La₂RhIn₄Pb₂ (space group I4/mmm) by MACE-MPA-0 (machine-learned potential) => elastic modulus C44 21.40 GPa, Poisson's ratio ν_H in the Hill approximation 0.295, isotropic aggregate V_P 3.435 km s⁻¹, polycrystalline shear wave velocity 1.852 km s⁻¹, Debye temperature (elastic) 204.0 K
Ca₂TaCo₄Si₃ (space group P-4m2) by SevenNet-0 (machine-learned potential) => elastic modulus C44 46.40 GPa, Poisson's ratio ν_H in the Hill approximation 0.350, isotropic aggregate V_P 5.364 km s⁻¹, polycrystalline shear wave velocity 2.575 km s⁻¹, Debye temperature (elastic) 344.2 K
W2RuPt (space group P4/mmm), on the lattice of W2RuNi by PET-OMat-S (machine-learned potential) => elastic modulus C44 255.5 GPa, Poisson's ratio ν_H in the Hill approximation 0.289, isotropic aggregate V_P 5.904 km s⁻¹, polycrystalline shear wave velocity 3.217 km s⁻¹, Debye temperature (elastic) 441.5 K
ordered Cd₀.₂Hg₀.₈Se (space group I-4) by DFT-PBEsol => elastic modulus C44 22.27 GPa, Poisson's ratio ν_H in the Hill approximation 0.371, isotropic aggregate V_P 3.072 km s⁻¹, polycrystalline shear wave velocity 1.393 km s⁻¹, Debye temperature (elastic) 152.4 K
Ti₄CoNi₃Ge₄ (space group I-42m) by PET-OMat-S (machine-learned potential) => elastic modulus C44 64.06 GPa, Poisson's ratio ν_H in the Hill approximation 0.294, isotropic aggregate V_P 5.823 km s⁻¹, polycrystalline shear wave velocity 3.144 km s⁻¹, Debye temperature (elastic) 431.8 K
Cr₂GeN (space group P6₃/mmc) by MACE-MPA-0 (machine-learned potential) => elastic modulus C44 46.09 GPa, Poisson's ratio ν_H in the Hill approximation 0.278, isotropic aggregate V_P 5.422 km s⁻¹, polycrystalline shear wave velocity 3.007 km s⁻¹, Debye temperature (elastic) 451.7 K
NaMgYI₆ (space group P312) by SevenNet-l3i5+D3(BJ) (machine-learned potential) => elastic modulus C44 7.31 GPa, Poisson's ratio ν_H in the Hill approximation 0.337, isotropic aggregate V_P 2.673 km s⁻¹, polycrystalline shear wave velocity 1.326 km s⁻¹, Debye temperature (elastic) 132.7 K
LaAlS3 (space group R-3c) by MACE-MPA-0+D3(BJ) (machine-learned potential) (remark: doubtful: the cell is unstable against strain in DFT) => elastic modulus C44 32.94 GPa, Poisson's ratio ν_H in the Hill approximation 0.352, isotropic aggregate V_P 5.772 km s⁻¹, polycrystalline shear wave velocity 2.760 km s⁻¹, Debye temperature (elastic) 341.0 K
CaCu₂GeS₄ (space group I-42m) by MACE-MPA-0 (machine-learned potential) => elastic modulus C44 22.29 GPa, Poisson's ratio ν_H in the Hill approximation 0.380, isotropic aggregate V_P 4.550 km s⁻¹, polycrystalline shear wave velocity 2.002 km s⁻¹, Debye temperature (elastic) 244.4 K
ordered Cd₀.₂₅Hg₀.₇₅Te (space group R3m) by DFT-r2SCAN => elastic modulus C44 11.90 GPa, Poisson's ratio ν_H in the Hill approximation 0.347, isotropic aggregate V_P 2.857 km s⁻¹, polycrystalline shear wave velocity 1.385 km s⁻¹, Debye temperature (elastic) 140.9 K
Mo₆AlSi (space group P4/mmm) by PET-OMat-S (machine-learned potential) (remark: doubtful: the cell is unstable against strain in DFT) => elastic modulus C44 48.15 GPa, Poisson's ratio ν_H in the Hill approximation 0.430
Sc2SbSe (space group R-3m), on the lattice of Sc2SbTe by MACE-MPA-0 (machine-learned potential) => elastic modulus C44 32.66 GPa, Poisson's ratio ν_H in the Hill approximation 0.205, isotropic aggregate V_P 4.051 km s⁻¹, polycrystalline shear wave velocity 2.468 km s⁻¹, Debye temperature (elastic) 274.8 K
Sc4AsSe3 (space group I4/mmm) by SevenNet-0 (machine-learned potential) => elastic modulus C44 17.40 GPa, Poisson's ratio ν_H in the Hill approximation 0.330, isotropic aggregate V_P 4.791 km s⁻¹, polycrystalline shear wave velocity 2.413 km s⁻¹, Debye temperature (elastic) 293.2 K
BaRuGeO6 (space group P312) by SevenNet-l3i5 (machine-learned potential) => elastic modulus C44 29.95 GPa, Poisson's ratio ν_H in the Hill approximation 0.332, isotropic aggregate V_P 4.946 km s⁻¹, polycrystalline shear wave velocity 2.479 km s⁻¹, Debye temperature (elastic) 337.2 K
In₆P₃BiSb₂ (space group P3m1) by PET-MAD-S 1.6 (machine-learned potential) => elastic modulus C44 20.52 GPa, Poisson's ratio ν_H in the Hill approximation 0.305, isotropic aggregate V_P 3.759 km s⁻¹, polycrystalline shear wave velocity 1.991 km s⁻¹, Debye temperature (elastic) 211.8 K
TaCu₅ (space group P4/mmm) by ADP (force field) => elastic modulus C44 136.5 GPa, Poisson's ratio ν_H in the Hill approximation 0.302, isotropic aggregate V_P 5.322 km s⁻¹, polycrystalline shear wave velocity 2.835 km s⁻¹, Debye temperature (elastic) 401.9 K
Nb3GeO6 (space group P6322) by MACE-MPA-0 (machine-learned potential) => elastic modulus C44 6.81 GPa, Poisson's ratio ν_H in the Hill approximation 0.401
ScInSe3 (space group R3m) by PET-OMAD-S+D3(BJ) (machine-learned potential) => elastic modulus C44 15.38 GPa, Poisson's ratio ν_H in the Hill approximation 0.321
Pd₅Cu (space group P4/mmm) by MACE-MPA-0 (machine-learned potential) => elastic modulus C44 78.14 GPa, Poisson's ratio ν_H in the Hill approximation 0.345, isotropic aggregate V_P 4.307 km s⁻¹, polycrystalline shear wave velocity 2.094 km s⁻¹, Debye temperature (elastic) 284.3 K
LaIrFeB₂ (space group I-4m2) by MACE-MPA-0 (machine-learned potential) => elastic modulus C44 43.48 GPa, Poisson's ratio ν_H in the Hill approximation 0.260, isotropic aggregate V_P 4.534 km s⁻¹, polycrystalline shear wave velocity 2.581 km s⁻¹, Debye temperature (elastic) 349.0 K
Nb₃Ru₂Mo₂ (space group R-3m) by PET-OMat-S (machine-learned potential) => elastic modulus C44 84.07 GPa, Poisson's ratio ν_H in the Hill approximation 0.337, isotropic aggregate V_P 5.758 km s⁻¹, polycrystalline shear wave velocity 2.857 km s⁻¹, Debye temperature (elastic) 377.1 K
WRu₈ (space group I4/mmm) by GFN1-xTB (tight binding) => elastic modulus C44 183.6 GPa, Poisson's ratio ν_H in the Hill approximation 0.232, isotropic aggregate V_P 5.681 km s⁻¹, polycrystalline shear wave velocity 3.355 km s⁻¹, Debye temperature (elastic) 454.8 K
TlUF₆ (space group R-3) by optPBE-vdW => elastic modulus C44 4.44 GPa, maximum local spin moment 1.070 μ_B, Poisson's ratio ν_H in the Hill approximation 0.295, isotropic aggregate V_P 2.189 km s⁻¹, polycrystalline shear wave velocity 1.180 km s⁻¹, Debye temperature (elastic) 150.0 K
BaCaBiF (space group P4/nmm) by PET-MAD-S 1.6 (machine-learned potential) => elastic modulus C44 19.59 GPa, Poisson's ratio ν_H in the Hill approximation 0.262, isotropic aggregate V_P 3.228 km s⁻¹, polycrystalline shear wave velocity 1.833 km s⁻¹, Debye temperature (elastic) 194.3 K
SrAgBi (space group P-6m2) by PET-MAD-S 1.6 (machine-learned potential) => elastic modulus C44 16.96 GPa, Poisson's ratio ν_H in the Hill approximation 0.262, isotropic aggregate V_P 3.067 km s⁻¹, polycrystalline shear wave velocity 1.743 km s⁻¹, Debye temperature (elastic) 184.2 K
Zr4RhCo (space group I422) by PET-OMat-S (machine-learned potential) => elastic modulus C44 14.62 GPa, Poisson's ratio ν_H in the Hill approximation 0.454, isotropic aggregate V_P 4.088 km s⁻¹, polycrystalline shear wave velocity 1.192 km s⁻¹, Debye temperature (elastic) 150.9 K
Ni₂AuIn₂ (space group P3m1) by PET-OMat-S (machine-learned potential) => elastic modulus C44 30.36 GPa, Poisson's ratio ν_H in the Hill approximation 0.359, isotropic aggregate V_P 3.785 km s⁻¹, polycrystalline shear wave velocity 1.775 km s⁻¹, Debye temperature (elastic) 229.4 K
CdZn₇S₅Se₃ (space group P3m1) by SevenNet-0 (machine-learned potential) => elastic modulus C44 21.31 GPa, Poisson's ratio ν_H in the Hill approximation 0.327, isotropic aggregate V_P 4.598 km s⁻¹, polycrystalline shear wave velocity 2.330 km s⁻¹, Debye temperature (elastic) 276.7 K
HfTaAl (space group P6₃/mmc), with the lattice vectors of HfZrAl by DFT-HSE06 => elastic modulus C44 53.28 GPa, Poisson's ratio ν_H in the Hill approximation 0.246, isotropic aggregate V_P 4.155 km s⁻¹, polycrystalline shear wave velocity 2.411 km s⁻¹, Debye temperature (elastic) 292.4 K
LuFe2CoC (space group P4/mmm) by DFT-PBEsol (remark: doubtful: the cell is unstable against strain in DFT) => elastic modulus C44 92.17 GPa, Poisson's ratio ν_H in the Hill approximation 0.294, isotropic aggregate V_P 5.715 km s⁻¹, polycrystalline shear wave velocity 3.088 km s⁻¹, Debye temperature (elastic) 457.2 K
Ba2NbSnO6 (space group P4/mmm) by SevenNet-l3i5 (machine-learned potential) => elastic modulus C44 68.48 GPa, Poisson's ratio ν_H in the Hill approximation 0.235, isotropic aggregate V_P 5.668 km s⁻¹, polycrystalline shear wave velocity 3.334 km s⁻¹, Debye temperature (elastic) 448.3 K
Pd₅Ag₂Bi (space group I4/mmm) by PET-MAD-S 1.6 (machine-learned potential) => elastic modulus C44 63.05 GPa, Poisson's ratio ν_H in the Hill approximation 0.348, isotropic aggregate V_P 3.952 km s⁻¹, polycrystalline shear wave velocity 1.909 km s⁻¹, Debye temperature (elastic) 249.9 K